Computed values

NiSi2 (Fm-3m)
functional: SCAN
average DOS within approximately ±0.4 eV of the Fermi level: 0.275 states/eV per atom

RuWO₅(010) surface (No. 38), 3.9 Å film
functional: DFT-PBEsol
workfunction: 5.7 eV

Ag₂Cu, film, in (0001) orientation,, about 13 Å thick ({111} on the underlying cubic axes)
functional: DFT-r2SCAN
average DOS within approximately ±0.2 eV of the Fermi level: 0.267 states/eV per atom

PbTl₂GeTe₂ (No. 160)
functional: PBE+D3(BJ)
cell parameter a: 4.480 angstrom
unit cell dimension c: 36.74 angstrom
D_calc: 7.362 g/cm3
average nearest-neighbor distance: 2.831 angstrom
average layer spacing d_avg: 12.25 angstrom

Sc3Al2N5 (Immm), (010) surface, 4.4 Å film
functional: DFT-PBE
ionization potential: 3.8 eV

ordered Cd₀.₇₅Hg₀.₂₅Te (No. 160), substitutional As impurity at the Te site (AsTe) (site 1 of 4), 1 in 16
functional: DFT-PBE
cell parameter a: 4.663 angstrom
unit cell dimension c: 45.89 angstrom
⟨d⟩ from the doped site to its 4 NNs: 2.636 angstrom
per-atom volume change ΔV/V0: -1.552 %

Co₄Cu₃ (No. 156)
functional: DFT-PBEsol
cell parameter a: 2.470 angstrom
unit cell dimension c: 28.57 angstrom

TaSe₂ (No. 194), 2D sheet, 4 layers
functional: r2SCAN+rVV10
average DOS within approximately ±0.2 eV of the Fermi level: 0.769 states/eV per atom

Re4As6S3 (R3m), V substituting for Re (next to 3 As, 3 Re and 3 S), 1 in 8
functional: DFT (LDA)
average DOS within approximately ±0.4 eV of the Fermi level: 0.300 states/eV per atom

Na3As-type Na₃Sb, substitutional Mg impurity at the Na site (MgNa) (11-fold site), 1 in 18
functional: DFT-PBEsol
remark: doubtful
M_tot per cell: 0.297 μ_B
maximum site-projected spin moment: 0.012 μ_B

Ta₅NbCN₂ (No. 1)
functional: MACE-MPA-0 (machine-learned potential)
volume: 14 Å3/atom

BaCd2Sb2 (P-3m1), (10-11) surface, 11.2 Å film
functional: PET-MAD-S 1.6 (machine-learned potential)
γ_surf: 0.4 J m⁻²

AlInO₃(11-20) surface (No. 161), 7.7 Å film
functional: PET-OMat-S (machine-learned potential)
γ_surf: 1.2 J m⁻²

Tl2VCS (P-6m2)
functional: DFT (LDA)
volume: 19 Å3/atom

ZnHgSSe (P3m1), (11-20) surface, 6.2 Å film
functional: PBE+D3(BJ)
ionization potential: 5.9 eV

ordered Hf₀.₅Zr₁.₅Au₃In₃ (No. 42), neutral missing In atom (VIn) (next to 6 Au, 1 Hf, 2 In and 3 Zr), 32-atom cell, from the pure elements
functional: PET-OMAD-S (machine-learned potential)
ΔEf: 1.5 eV